First-principles data

compound & space group & case & functional & result \\
\hline
Rh3Cu & R-3m & (11-20) surface, 5.3 Å film & r²SCAN & avg. NN distance r$_{NN}$ 2.531 Å; film thickness (nucleus to nucleus) 3.804 Å; minimum atomic pair distance r$_{min}$ 2.505 Å \\
ordered Zr$_{0.6}$Ti$_{0.4}$N & I4/mmm, tetragonal & (001)-oriented surface, film 11.1 angstroms in thickness & r²SCAN & avg. NN distance r$_{NN}$ 2.165 Å; film thickness (nucleus to nucleus) 8.910 Å; minimum atomic pair distance r$_{min}$ 2.092 Å \\
rock-salt PuAs & - & (001)-oriented surface, film 11.5 angstroms in thickness & PBEsol & avg. NN distance r$_{NN}$ 2.847 Å; film thickness (nucleus to nucleus) 8.732 Å; minimum atomic pair distance r$_{min}$ 2.823 Å \\
Au$_2$Cu$_2$Sn$_3$Bi & P3m1, trigonal & (11$\bar{2}$0)-oriented surface, film 6.4 angstroms in thickness & r²SCAN & avg. NN distance r$_{NN}$ 2.667 Å; film thickness (nucleus to nucleus) 4.767 Å; minimum atomic pair distance r$_{min}$ 2.588 Å \\
NiCuTe & P4/nmm, tetragonal & (001)-oriented surface, film 5.8 angstroms in thickness & r²SCAN & avg. NN distance r$_{NN}$ 2.523 Å; film thickness (nucleus to nucleus) 3.423 Å; minimum atomic pair distance r$_{min}$ 2.456 Å \\
LaTi$_2$Ga$_4$ & - & (100)-oriented film, thickness t ≈ 14 Å (ordered-cell indices), Al substitution at the outermost Ga sites & PBEsol & avg. NN distance r$_{NN}$ 2.705 Å; vertical distance between the top and bottom atoms 12.88 Å; d$_{NN}$ between a substituted site and the rest of the film 2.662 Å \\
TiZnBi & - & (001) film, about 14 Å thick ({001} on the underlying tetragonal axes), with As for the outermost Bi & PBEsol & avg. NN distance r$_{NN}$ 2.729 Å; vertical distance between the top and bottom atoms 10.31 Å; d$_{NN}$ between a substituted site and the rest of the film 2.703 Å \\
In$_2$ZrSe$_3$ & P2$_1$/m, monoclinic & 2D slab, 2L & r²SCAN+rVV10 & avg. NN distance r$_{NN}$ 2.769 Å; vertical distance between the top and bottom atoms 20.68 Å; average interlayer distance d 10.58 Å \\